DFT results

CoMn2S3 [R-3m] by r²SCAN+rVV10 → net spin moment 0.00 μB per atom
TaW2N5 [Pbca] by DFT (r2SCAN) → mean atomic volume 10.6 Å³/atom